Calculated properties

P₃Ti₅ (P6₃/mcm), V_Ti[0] (8-fold site), cell size N_atoms = 32; DFT-LDA; density of states within about 0.4 eV of the Fermi energy 0.866 states/eV per atom